O vacancy with one H inside, in amorphous InWO (cation ratio In:W = 14:1), Fermi energy set to the CBM, with respect to ½O2 and ½H2 by HSE06 (relaxed in HSE06) (remark: a learned potential made the glass; not checked against measurements; single trapped electrons weren't searched, and may be lower in hybrids; some of its traps are shallow in r2SCAN, and may ionise in a larger cell; at some sites another trap is over 1 eV lower) → standard deviation of the formation energy over sites, charge state -1 0.64 eV
the gas-phase dissociation S(OH)(OtBu)⁺ → S(OH)⁺ + OtBu by ωB97M-V//ωB97X-D3(BJ) (remark: not checked against measurements) → dissociation energy D_0 4.31 eV
product complex of the gas-phase protolysis Al(CH3CH(CH3)O)(CH3)2 + HBr → Al(CH3)2Br + CH3CH(CH3)OH, in the singlet electronic state by r2SCAN-D4//ωB97X-D3(BJ) (remark: not checked against measurements) → relative enthalpy at 298 K (vs. separated reactants) -131.6 kJ mol⁻¹
reaction Ir(MeCp)(chd)* → Ir(cyclo[C(CH2)CHCHCHCH])(chd)* + H* on Ir(111) precovered with 5.6 CO per nm², 1.61 nm² cell, chd: 1,3-cyclohexadiene by r2SCAN+rVV10//rev-vdW-DF2 (remark: the same calculation in rev-vdW-DF2 missed its lab check on clean surfaces' barriers; any barrier to entering the layer is left out) → apparent activation energy relative to the gas-phase reactant -0.71 eV
Hf0.5Zr0.5O2 in the polar orthorhombic Pca2_1 structure with Al replacing 3.12% and Gd replacing 3.12% of the cations, charge-balanced by vacancies on 1.56% of the O sites, stress-free, Hf15Zr15AlGdO63 SQS supercell, one configuration by LDA → orientationally averaged static dielectric constant, clamped cell 23.1, κ along the long axis a (static, fixed strain) 19.6, clamped static relative permittivity along b 24.9, static dielectric constant parallel to the polarization axis c at constant strain 24.8
α-quartz SiO2(0001) with 9.7 geminal silanols per nm², ordered monolayer of the silanetriol C11H27NO3Si (O-H* + R-Si(OH)3 → O-Si(OH)2R* + H2O, R = 11-aminoundecyl), 3.25 molecules per nm², 2 per cell by rev-vdW-DF2 (remark: not checked against measurements; the silanes aren't cross-linked) → reaction energy per molecule relative to the uncoated surface and gas-phase molecules (negative = favorable) -1.38 eV, ΔE_rxn per unit area (vs uncoated surface + gas, negative if exothermic) -4.5 eV/nm²
Zn2SnO4 (P4122) doped to 3.1×10²¹ cm⁻³ with Hf on the Zn sublattice (12.5% of sites), dopants: neutral and periodic, site neighbors: 6 O, lattice: undoped r2SCAN, site symmetry: 1, SOC: off by LAK on r2SCAN geometries (remark: not checked against measurements; another form is close in energy, and other methods may prefer it; one dopant per cell can't show mixed charge states) → number of free carriers each dopant contributes to the host bands 0.00
boron nitride [F-43m, no. 216], Sb_i, at the energy minimum of the migration path by PBEsol (remark: a rival form or path lies close; not checked against measurements) → relaxation volume at charge -1, Fermi level at the top of the valence band 28.9 Å^3, relaxation volume for q = -1, EF at the CBM 28.5 Å^3
amorphous indium-zinc oxide (5:1 In:Zn), Zn atom (bonded to 4 O; 3.56 Å from the defect) at an O vacancy holding one H (charge +1; as H on metal; the missing O was bonded to 4 In; nearest metals In at 2.0 Å, In at 2.4 Å, In at 2.4 Å, In at 2.9 Å and In at 3.4 Å) by r2SCAN (remark: such values missed their lab check; a learned potential made the glass) → QCC C_Q for Zn-67 11.8 MHz, EFG tensor asymmetry 0.48
initially bare NiSi(010), in the setting Pnma, whose b is the shortest axis, after adsorbing 14.2 S per nm², removal of one surface atom as SiS(g), 1.13 nm² cell by rev-vdW-DF2//r2SCAN+rVV10 (remark: not checked against measurements; a rebuilt layer, which a real surface needn't reach; an upper bound; the starting surface has a lower form) → E_rem, lowest value among the sites found, any ligands sourced from the surface 3.38 eV
HfO2(001) (monoclinic, clean surface), ordered monolayer of the phosphonic acid C11H23O3P (R-PO(OH)2 → RPO3H* + H*, R = undec-10-enyl, H* on a surface anion), areal density 2.53 nm⁻², 2-molecule supercell by r2SCAN+rVV10 on rev-vdW-DF2 geometries (remark: not checked against measurements; the surface may rebuild to a lower form; protons moved, so the layer isn't quite the equation's product; includes a rearrangement of the surface) → reaction energy per molecule relative to the uncoated surface and gas-phase molecules (negative = favorable) -4.99 eV
single W adatom on Ru(0001) with Ge in a quarter of its top layer by transition-state theory on RPBE (remark: not checked against measurements; the added element's arrangement is assumed; the prefactor is assumed, and may be tenfold off) → hopping rate per path in the easiest direction at 25 °C 1.1 s⁻¹, hopping rate per path in the easiest direction at 100 °C 510 s⁻¹, hopping rate per path in the easiest direction at 250 °C 590000 s⁻¹, hopping rate per path in the easiest direction at 400 °C 3.2e+07 s⁻¹
(0001) face of β-Si3N4 bearing 6.0 NH2 and 6.0 NH per 100 Å², reaction N-H* + PO(OMe)3 → N-PO(OMe)2* + MeOH (first ligand exchange), 1.50 nm² supercell by RPBE//r2SCAN+rVV10 (remark: r2SCAN+rVV10 missed its lab check on barriers) → energy barrier relative to the adsorbed reactants 2.27 eV, relative energy of the TS (separated reactants = 0) 2.41 eV, reverse barrier height measured from the adsorbed product state 2.11 eV, overall energy barrier including desorption (largest rise from any state to a subsequent one) 2.41 eV
homogeneous gas-phase protolytic reaction between GeCl(OCH3)3 and CH3OH producing Ge(OCH3)4 and HCl by transition-state theory with Eckart tunneling on r2SCAN-D4//ωB97X-D3(BJ) (remark: the same calculation in ωB97M-V missed its lab check on rates) → log10 of the bimolecular rate constant in cm³/(molecule·s) at 100 °C (high-pressure limit) -21.1, log10 of the bimolecular rate constant in cm³/(molecule·s) at 200 °C (high-pressure limit) -19.8, log10 of the bimolecular rate constant in cm³/(molecule·s) at 300 °C (high-pressure limit) -18.9, log10 of the bimolecular rate constant in cm³/(molecule·s) at 400 °C (high-pressure limit) -18.2
complexation equilibrium [Cr(C2H3O2)(H2O)5]²⁺ + C2H3O2⁻ ⇌ [Cr(C2H3O2)2(H2O)4]⁺ + H2O in water, ligand, in any protonation state: acetate by LC-ωPBE-D3(BJ)/SMD//B3LYP-D4 with no outer waters (remark: the same calculation in ωB97M-V/SMD missed its lab check; the method's mean absolute error on like measurements is 10.4 log units) → log10 K_assoc at T = 25 °C 11.9
reaction [Cr(C3H2O4)(H2O)4]⁺ + C3H2O4²⁻ ⇌ [Cr(C3H2O4)2(H2O)2]⁻ + 2 H2O in aqueous solution, ligand, in any protonation state: malonate by ωB97M-V/C-PCM//B3LYP-D4 with no outer waters (remark: the same calculation in ωB97M-V/SMD missed its lab check) → log10 K_assoc at T = 25 °C 29.2
gaseous Hf2(C7H17N2O)2(OEt)6 (C7H17N2O has SMILES CN(C)CC([O-])CN(C)C), from the crystal with space group P-1, 2 formula units per primitive cell, hypothetical packing copied from the Ti analogue, an ordered model of a disordered crystal by rev-vdW-DF2 → total dipole moment 0.62 D, mean bond length ⟨d(Hf–O)⟩ 2.051 Å, mean bond length ⟨d(Hf–N)⟩ 2.502 Å, mean Hf–Hf distance across the bridging ligands 3.540 Å
anatase-type TiO2 with a clean exposed (101) plane, ordered monolayer of the carboxylic acid C8H8O2 (R-COOH → RCOO* + H*, R = benzyl, H* on a surface anion), areal density 3.45 nm⁻², 2-molecule supercell by BEEF-vdW on rev-vdW-DF2 geometries (remark: this kind of calculation missed its lab check; such changes were mostly too negative) → work function shift ΔΦ on coating (vacuum-level step, excluding band bending) -1.07 eV
reaction Hf(HCl)Cp2N* → HfCp2N* + HCl* on Hf/N-terminated HfN(100) by rev-vdW-DF2 (remark: a reactant or product has no intact minimum; further bonds break past the saddle) → breaking Hf-Cl bond distance at the TS 2.96 Å, absolute value of the transition-state imaginary frequency, frozen slab 84 1/cm, net atomic Bader charges summed over the adsorbate in the transition state -0.81 e
attack by H2O2, with retention of its O–O bond, that ruptures the Y–O bond of an YF2(H2O)-OY(OH)2(H2O) cluster representing Y2O3 in aqueous medium, explicit solvation by 3 further H2O, 1 mol dm⁻³ etchant, mechanism in which the metal first coordinates the new ligand by r2SCAN-D4/SMD//B3LYP-D4 (remark: this method missed its lab check; the metal has fewer neighbors than in many solids, so may react far more easily than its film; the metal may hold too few waters; ωB97M-V's barriers on metals are below measured ones; forms with a further bridge, which can be much lower, were left out) → lg(k/s⁻¹) per bond from Eyring theory at 25 °C and c(etchant) = 1 mol/L 6.4
near-interface O vacancy in polar-face SiO2/4H-SiC interface model 3, 3.2 Å into a-SiO2 from interface 1 (a-SiO2 on Si-face (0001) 4H-SiC), 2 Si neighbors by HISS (remark: one site in one model; a metastable level in HSE06; the same calculation in HSE06 missed its lab check) → ε(+2/+1) − E_VBM, 4H-SiC 1.07 eV
the reaction AlH3(N(CH3)3)* → AlH3* + N(CH3)3* on Al-terminated γ-TiAl(110) precovered with 19.0 Ti per nm², 1.37 nm² cell by harmonic transition-state theory on optB88-vdW//rev-vdW-DF2 (remark: the same calculation in rev-vdW-DF2 missed its lab check on clean surfaces' barriers; the surface itself rearranges; the layer rearranges into a lower form than its reference; may be too fast, as any rise to the separated fragments isn't counted) → log10 of the reactive uptake coefficient per gas-surface collision at T = 300 °C 0.0
amorphous indium-zinc oxide (2:1 In:Zn), Zn atom (bonded to 4 O; to 5 O without the defect; 2.44 Å from the defect) at an O vacancy (charge 0; the missing O was bonded to 1 In and 2 Zn; nearest metals Zn at 1.7 Å, In at 1.8 Å, Zn at 2.4 Å, In at 3.5 Å and In at 3.5 Å) by r2SCAN (remark: such values missed their lab check; a learned potential made the glass; includes a lasting rearrangement of the glass; the sign means little, as η is near 1) → QCC C_Q for Zn-67 24.2 MHz, EFG tensor asymmetry 0.95
zirconium(IV) carbide [Fm-3m, no. 225], shear plane (111), shear direction [11-2], remaining stresses zero by RPBE (remark: past the first instability in r2SCAN) → Cauchy shear stress at 38.5% shear strain 44.2 GPa, Cauchy shear stress at 42% shear strain 44.7 GPa, Cauchy shear stress at 45.5% shear strain 44.5 GPa, Cauchy shear stress at 49% shear strain 43.5 GPa